Simulation summary

PET-OMat-S (machine-learned potential) gives the (100) Cu5Pt4Ge surface [P-1] (slab thickness = 8.5 Å) a surface energy of 1.57 J/m².

LDA predicts that the (111) surface of TaH2 (tantalum dihydride) [Fm-3m] (slab thickness = 20.8 Å) has a surface energy of 1.36 J/m².

r2SCAN+D4 gives the (010) TlNa2As surface [P2_1/m] (slab thickness = 4.5 Å) a surface energy of 0.41 J/m².

rev-vdW-DF2 gives the (001) ScYN2 surface [I4_1/amd] (slab thickness = 9.3 Å) (remark: doubtful: it includes the strain energy of another functional's geometry) a surface energy of 1.29 J/m².